DFT results

According to r2SCAN+rVV10, Sr2Ag4Sb3As (P-4m2) has a CIELAB lightness L* of 66, an a* (CIELAB colour) of -3, a CIELAB yellow-blue coordinate b* of -5 and a C* value in CIELAB color space of 6.

According to r2SCAN, LaNiRhSnAs (No. 129) has a CIELAB lightness L* of 72, an a* (CIELAB colour) of -1, a CIELAB yellow-blue coordinate b* of 3 and a C* value in CIELAB color space of 3.

According to r2SCAN+rVV10, La4Bi2SeS (No. 74) has a CIELAB lightness L* of 63, an a* (CIELAB colour) of -3, a CIELAB yellow-blue coordinate b* of -6 and a C* value in CIELAB color space of 7.

According to r2SCAN+rVV10, Y5CTe4 (No. 79) has a CIELAB lightness L* of 55, an a* (CIELAB colour) of -4, a CIELAB yellow-blue coordinate b* of -9 and a C* value in CIELAB color space of 10.

At the r2SCAN level, Y2NiAuGa4 (Amm2) shows a CIELAB lightness L* of 78, an a* (CIELAB colour) of 0.00, a CIELAB yellow-blue coordinate b* of 2 and a C* value in CIELAB color space of 2.

At the r2SCAN level, Rh4Pt3Zn (No. 12) shows a CIELAB lightness L* of 89, an a* (CIELAB colour) of 1, a CIELAB yellow-blue coordinate b* of 4 and a C* value in CIELAB color space of 4.

At the r2SCAN level, Li2Tl (No. 63) shows a CIELAB lightness L* of 78, an a* (CIELAB colour) of 6, a CIELAB yellow-blue coordinate b* of 4 and a C* value in CIELAB color space of 7.

At the r2SCAN level, SrTaO3 (No. 62) shows a CIELAB lightness L* of 62, an a* (CIELAB colour) of 43, a CIELAB yellow-blue coordinate b* of 51 and a C* value in CIELAB color space of 67.

According to r2SCAN, LaAg6Zn6 (No. 71) has a CIELAB lightness L* of 87, an a* (CIELAB colour) of 0.00, a CIELAB yellow-blue coordinate b* of 6 and a C* value in CIELAB color space of 6.

According to r2SCAN, Ba2Au3In4Bi (P-4m2) has a CIELAB lightness L* of 80, an a* (CIELAB colour) of 1, a CIELAB yellow-blue coordinate b* of 2 and a C* value in CIELAB color space of 2.

According to r2SCAN, NaCeRhH6 (No. 216) has a CIELAB lightness L* of 44, an a* (CIELAB colour) of 0.00, a CIELAB yellow-blue coordinate b* of 6 and a C* value in CIELAB color space of 6.

According to r2SCAN, V6IrSn (Pm-3) has a CIELAB lightness L* of 84, an a* (CIELAB colour) of -2, a CIELAB yellow-blue coordinate b* of 2 and a C* value in CIELAB color space of 3.

At the r2SCAN level, La2MgPt4Zn3 (No. 115) shows a CIELAB lightness L* of 77, an a* (CIELAB colour) of 4, a CIELAB yellow-blue coordinate b* of 7 and a C* value in CIELAB color space of 8.

According to r2SCAN, Fr2EuF4 (I4/mmm) has a CIELAB lightness L* of 29, an a* (CIELAB colour) of -8, a CIELAB yellow-blue coordinate b* of 4 and a C* value in CIELAB color space of 9.

At the r2SCAN level, YMg3Ag2 (No. 12) shows a CIELAB lightness L* of 87, an a* (CIELAB colour) of 0.00, a CIELAB yellow-blue coordinate b* of 0.00 and a C* value in CIELAB color space of 0.00.

At the r2SCAN level, LaIrAsO (No. 129) shows a CIELAB lightness L* of 67, an a* (CIELAB colour) of -8, a CIELAB yellow-blue coordinate b* of -1 and a C* value in CIELAB color space of 8.

At the r2SCAN level, BaZn3As3 (No. 223) shows a CIELAB lightness L* of 61, an a* (CIELAB colour) of 0.00, a CIELAB yellow-blue coordinate b* of -13 and a C* value in CIELAB color space of 13.

At the r2SCAN level, NdOs4B4 (No. 86) shows a CIELAB lightness L* of 75, an a* (CIELAB colour) of 0.00, a CIELAB yellow-blue coordinate b* of 1 and a C* value in CIELAB color space of 1.

According to r2SCAN, CaZn4 (No. 139) has a CIELAB lightness L* of 87, an a* (CIELAB colour) of 2, a CIELAB yellow-blue coordinate b* of -4 and a C* value in CIELAB color space of 4.

At the r2SCAN level, SrRhGeN (No. 129) shows a CIELAB lightness L* of 69, an a* (CIELAB colour) of 2, a CIELAB yellow-blue coordinate b* of 9 and a C* value in CIELAB color space of 10.

At the r2SCAN level, Rh2NbSi (No. 123) shows a CIELAB lightness L* of 77, an a* (CIELAB colour) of 3, a CIELAB yellow-blue coordinate b* of 2 and a C* value in CIELAB color space of 4.

According to r2SCAN, ZrTa2 (No. 227) has a CIELAB lightness L* of 80, an a* (CIELAB colour) of -2, a CIELAB yellow-blue coordinate b* of -4 and a C* value in CIELAB color space of 4.

At the r2SCAN level, Zr2MnPd (No. 123) shows a CIELAB lightness L* of 79, an a* (CIELAB colour) of -1, a CIELAB yellow-blue coordinate b* of 8 and a C* value in CIELAB color space of 8.

At the r2SCAN level, La3MgN3 (P4/mmm) shows a CIELAB lightness L* of 56, an a* (CIELAB colour) of 1, a CIELAB yellow-blue coordinate b* of 7 and a C* value in CIELAB color space of 7.